## trimethylindium (TMI) on pristine TiC(100), molecular adsorption, coverage 0.82 nm⁻²
r2SCAN+rVV10 results
remark: at best metastable, as a reacted form is lower in r2SCAN+rVV10
length of the shortest adsorbate-to-surface In-C bond: 2.37 Å
largest change in In–C bond distance upon adsorption: 0.046 Å